Computed values

| Formula | Space group | System | Theory | Remark | Result |
|---|---|---|---|---|---|
| tetragonal Ca1 Ge2 Pd4(001) slab | No. 136 | t_film = 7.7 Å | hybrid DFT (HSE06) | - | work function φ 4.0 eV |
| tetragonal Ba1 Ni1 Si1(100) slab | No. 129 | t_film = 12.0 Å | DFT (PBEsol) | - | average DOS within approximately ±0.2 eV of the Fermi level 0.801 states/eV per atom |
| PtNiO2 | R-3m | - | DFT (PBEsol) | not the ground state | magnetic moment per atom 0.3 Bohr magnetons per atom |
| rhombohedral F6 Mg1 Pb1(11-20) slab | No. 148 | t_film = 13.3 Å | DFT (PBEsol) | - | γ_surf 0.6 J m-2 |
| rhombohedral Co4 Fe1(0001) slab | No. 166 | t_film = 4.0 Å | DFT (r2SCAN) | doubtful: it includes the strain energy of another functional's geometry | γ_surf 2.8 J m-2 |
| cubic Ca2 O7 Sb2 | No. 227 | neutral Ca antisite on the Sb site (Ca_Sb), supercell size: 44 atoms | DFT (r2SCAN) | - | M_tot per cell 3 μ_B; largest single-site spin moment (m_max) 0.546 μ_B |
| tetragonal Ag1 K1 Se1(100) slab | No. 129 | t_film = 8.9 Å | TM | - | theoretical Eg 0.7 eV |
| Pt3 S4 Se1 Te1 | - | sheet | DFT (PBEsol) | doubtful | electron affinity (EA) 4.0 eV |
| monoclinic Hg1 S1 Se3 Zn3 | No. 6 | - | MACE-MPA-0 (machine-learned potential) | - | formation energy per atom -0.6 eV per atom |
| trigonal Hf1 Te6 Ti1 Zr1 | No. 156 | neutral vacancy on the Hf sublattice (V_Hf), 36-site supercell, all Δμ = 0 relative to the elemental phases | SOGGA11 | doubtful: it includes the strain energy of another functional's geometry | energy of formation 5.7 eV |
| LaInOSe2 | P4/nmm | (100) surface, 8.2 Å film | hybrid DFT (HSE06) | - | electron affinity (EA) 2.8 eV |
| tetragonal Au1 Cu2 Pd5 | No. 139 | - | DFT (r2SCAN) | - | cell length a 5.450 angstrom; c 7.790 angstrom |
| hexagonal Ag2 Pd3 Y3(10-11) slab | No. 193 | t_film = 8.8 Å | hybrid DFT (HSE06) | - | theoretical Eg 0.0 eV |
| tetragonal Cd3 Ge2 La8 Mg3 | No. 139 | - | SG4 | - | formation energy per atom -0.4 eV per atom |
| monoclinic Br4 F2 Rb2 Ta1 | No. 12 | - | PET-MAD-S 1.6 (machine-learned potential) | - | B0 11 GPa |
| FeIr2Pt | - | (100) film, about 8 Å thick, with Co for the outermost Fe | hybrid DFT (HSE06) | doubtful | work function φ 5.2 eV |